Simulation summary

- α-cristobalite SiO2(101) with 4.9 single silanols per nm², band of the O-H stretch of OH bonded to Hf (one mode per cell) at the reacting site after the step Hf-O-H* + ZrCl4 → Hf-O-ZrCl3* + HCl (earlier: HfCl4 binds at O-H and loses Cl as HCl, then H2O replaces the grafted group's Cl with OH, releasing HCl (three times)), 1.6 nm² cell: DFT-PBEsol (remark: not checked against measurements; the product may have lower forms) IR intensity per cell from the dynamic dipole normal to the surface 35 km/mol
- otherwise unpassivated Si(001)-2×1 surface, band of the bend of GeH bonded to three Si (2 modes per cell) at the reacting site before the step Cl* + H* → HCl(g) (at neighbouring atoms of two dimers in one row (Si-Cl and Ge-H)), A_cell = 2.4 nm²: rev-vdW-DF2 (remark: not checked against measurements) IR intensity per cell from the dynamic dipole normal to the surface 0.1 km/mol